Simulation summary

* monoclinic CBr<sub>4</sub>, P = 8 GPa: r²SCAN+rVV10 CBM effective mass 1.43 m_0
* LuYH<sub>2</sub>O<sub>2</sub>S<sub>2</sub> [Pm, no. 6]: HSE06 CBM effective mass 1.26 m_0
* Pd<sub>2</sub>Ba<sub>2</sub>TeSeO<sub>12</sub> [C2, no. 5]: r²SCAN+rVV10 CBM effective mass 1.63 m_0
* ordered BeCdSe<sub>1.5</sub>Te<sub>0.5</sub> [C2, no. 5]: PBEsol CBM effective mass 0.16 m_0
* In<sub>2</sub>Sc<sub>3</sub>YN<sub>6</sub> [Amm2, no. 38], (001) in-plane biaxial strain of -1.2%: vdW-DF-cx (remark: doubtful) CBM effective mass 0.37 m_0
* C<sub>5</sub>H<sub>5</sub>NO<sub>3</sub>S [P2<sub>1</sub>/c, no. 14]: r²SCAN+D3(BJ) CBM effective mass 2.18 m_0
* C16H4F6P2Se2 [P-1]: HSE12 CBM effective mass 3.62 m_0
* NbLiCl<sub>6</sub> [R-3, no. 148]: vdW-DF-cx CBM effective mass 1.47 m_0
* CH<sub>4</sub>N<sub>2</sub>Se [P2<sub>1</sub>2<sub>1</sub>2, no. 18]: rVV10 CBM effective mass 1.22 m_0
* C2H8N2 [P21/c], at 1 GPa: r²SCAN+D4 CBM effective mass 0.60 m_0
* CuCN [P6mm]: HSE06+D3 (remark: doubtful: two programs disagree under rev-vdW-DF2) CBM effective mass 0.44 m_0
* SnZrIn<sub>2</sub>F<sub>10</sub> [C2/m, no. 12]: LMBJ CBM effective mass 0.93 m_0
* Ti<sub>4</sub>K<sub>2</sub>O<sub>9</sub> [C2/m, no. 12], P = 4 GPa: r²SCAN CBM effective mass 2.51 m_0
* Zn<sub>3</sub>CaO<sub>4</sub> [Cm, no. 8]: LAK CBM effective mass 0.26 m_0
* Nb<sub>3</sub>TeI<sub>7</sub> [P3m1, no. 156]: r²SCAN+D3(BJ) CBM effective mass 0.91 m_0
* Fe<sub>2</sub>P<sub>2</sub>O<sub>7</sub> [C2/m, no. 12], uniaxial [010] strain of +0.5%: PBEsol (remark: doubtful: the gap is so narrow that the bands may be inverted) CBM effective mass 8.77 m_0
* Si<sub>2</sub>HCl<sub>5</sub> [P2<sub>1</sub>/c, no. 14]: rVV10 (remark: doubtful) CBM effective mass 1.99 m_0
* ordered Mg<sub>0.2</sub>Cd<sub>0.8</sub>S<sub>0.2</sub>Te<sub>0.8</sub> [I-4m2, no. 119]: r²SCAN CBM effective mass 0.13 m_0
* H<sub>6</sub>SeSBr<sub>2</sub> [R3m, no. 160], (0001) in-plane biaxial strain of +1%: HSE06+D3 CBM effective mass 0.34 m_0
* HgAlBr4 [P-1]: LDA CBM effective mass 0.99 m_0
* CdH2F4 [Fddd]: GLLB-SC CBM effective mass 0.61 m_0
* Ga<sub>2</sub>Se<sub>2</sub>Te [I4<sub>1</sub>md, no. 109], (001) in-plane biaxial strain of +1.5%: LDA CBM effective mass 0.35 m_0
* H<sub>4</sub>MnP<sub>3</sub>NS<sub>6</sub> [R3, no. 146]: r²SCAN (remark: doubtful) CBM effective mass 1.36 m_0
* ordered NbCoSi<sub>0.5</sub>Ge<sub>0.5</sub> [P-4m2, no. 115]: WC CBM effective mass 0.23 m_0